DFT (PBEsol) run on InAlO3 (Cm), (001)-plane biaxial strain: -1% finished: atomic volume = 11.0 Å^3/atom
DFT (PBE) run on HfNbGe2O8 (P-4m2) finished: atomic volume = 10.9 Å^3/atom